Q: What does TASK on r2SCAN geometries give for 3C-SiC (space group F-43m) doped with 1.5×10²¹ cm⁻³ Zn occupying 3.12% of the C sites (without spin-orbit coupling, periodic arrangement of neutral dopant atoms, undoped bulk r2SCAN cell dimensions) (remark: not checked against measurements; the valence band edge is ill-defined)?
A: The theoretical mean energy of the majority-spin Zn p level in the gap (above the valence band edge) is 1.24 eV, the theoretical bottom of the majority-spin Zn p level in the gap (above the valence band edge) is 0.90 eV, the theoretical top of the majority-spin Zn p level in the gap (above the valence band edge) is 1.51 eV, the filling of the majority-spin Zn p level in the gap is 100 % and the share on Zn of the majority-spin Zn p level in the gap is 29 %.